Calculated properties

As₂Mo [C2/m], C2/m symmetry prior to optimization; GGA-PBEsol; minimum Mo–neighbor distance d_min: 2.561 Å